Computed values

Within r2SCAN meta-GGA, the complex formed by a substitutional silicon impurity at the hafnium site and a substitutional tungsten impurity at the hafnium site in m-hafnium oxide (total spin moment of 0 μB in the +2 charge state and 1 μB in the +1 charge state) (remark: the host also self-traps holes; such energies were too low in their lab check) is found to have a vertical luminescence energy for valence-band hole capture, initial defect charge +1 of 1.73 eV and a vertical optical ionization energy, hole to the valence band, initial charge state +2 of 3.40 eV.
The complex formed by a substitutional gallium impurity at the hafnium site and a vacancy on the oxygen sublattice in HZO (Pc) (O site, 2 Hf + 1 Zr neighbours at a mean 2.11 Å, net moment 1 μB at charge 0 and 0 μB at charge -1) was studied in r2SCAN meta-GGA (remark: one charge is never the lowest (negative U); the host also self-traps holes; such energies were too low in their lab check), where its vertical luminescence energy for valence-band hole capture, initial defect charge -1 equals 0.97 eV and its vertical optical ionization energy, hole to the valence band, initial charge state 0 equals 4.05 eV.
Within HISS, a substitutional rhenium impurity at the aluminum site in α-alumina (R$\bar{3}$c) (total spin moment of 1 μB in the -1 charge state and 0 μB in the -2 charge state) (remark: such values missed their lab check) is found to have a photon energy of vertical emission on electron capture at charge -1, if radiative of 0.25 eV, a vertical photoionization energy for electron emission from charge state -2 of 2.74 eV, a vertical luminescence energy for valence-band hole capture, initial defect charge -2 of 6.71 eV and a vertical optical ionization energy, hole to the valence band, initial charge state -1 of 9.19 eV.
Within r2SCAN meta-GGA, tantalum at an interstitial site in wurtzite gallium nitride (total spin moment of 0 μB in the +5 charge state and 1 μB in the +4 charge state) (remark: the same atoms are lower as another defect; an unsure charge correction; such energies were too low in their lab check) is found to have a photon energy of vertical emission on electron capture at charge +5, if radiative of 1.45 eV and a vertical optical ionization energy, hole to the valence band, initial charge state +5 of 0.91 eV.
Within DD-r2SCAN, a substitutional sodium impurity at the aluminum site in w-aluminum nitride (total spin moment of 2 μB in the +2 charge state and 3 μB in the +1 charge state) (remark: the spin is unsure; may be a broken-symmetry spin state; such values missed their lab check) is found to have a photon energy of vertical emission on electron capture at charge +2, if radiative of 5.45 eV and a vertical optical ionization energy, hole to the valence band, initial charge state +2 of 1.20 eV.
Within r2SCAN meta-GGA, the complex formed by platinum at a substitutional site and tellurium at a substitutional site in silicon-I (total spin moment of 0 μB in the +2 charge state and 1 μB in the +1 charge state) (remark: such energies were too low in their lab check) is found to have a photon energy of vertical emission on electron capture at charge +2, if radiative of 0.60 eV and a vertical optical ionization energy, hole to the valence band, initial charge state +2 of 0.17 eV.
Within DD-r2SCAN, the complex formed by a substitutional hafnium impurity at the gallium site and a vacancy on the gallium sublattice in beta-gallium oxide (on Ga bonded to 4 O at 1.84 Å on average and Ga bonded to 4 O at 1.84 Å on average, magnetization 2 μB per cell at charge 0 and 1 μB per cell at charge -1) (remark: it has rearranged away from the named sites; one charge is never the lowest (negative U); the host also self-traps holes; such values missed their lab check) is found to have a vertical luminescence energy for valence-band hole capture, initial defect charge -1 of 1.37 eV and a vertical optical ionization energy, hole to the valence band, initial charge state 0 of 4.14 eV.
Within HSE06 hybrid DFT, a boron-vacancy complex in diamond (carbon) (total spin moment of 0 μB in the +1 charge state and 1 μB in the 0 charge state) (remark: such energies were too low in their lab check) is found to have a photon energy of vertical emission on electron capture at charge +1, if radiative of 4.32 eV, a vertical photoionization energy for electron emission from charge state 0 of 4.55 eV, a vertical luminescence energy for valence-band hole capture, initial defect charge 0 of 0.75 eV and a vertical optical ionization energy, hole to the valence band, initial charge state +1 of 0.97 eV.